{"formula": "Y3PAs2", "sg": "I4/mmm", "xc": "PET-OMAD-S (machine-learned potential)", "incompressibility [GPa]": 83}
{"formula": "triclinic GeP2Sb2SiZn2", "sg": "P1, no. 1", "case": "superlattice, 1/1 stacking", "xc": "MACE-MPA-0 (machine-learned potential)", "incompressibility [GPa]": 64}